| Compound | Space group | Method | Excess of the least direct gap over the band gap by DD-r2SCANH [eV] |
|---|---|---|---|
| β-Li5AlO4 | - | DD-r2SCANH | 0.03 |
| LiAgO2 | C2/m | DD-r2SCANH with spin-orbit coupling | 0.54 |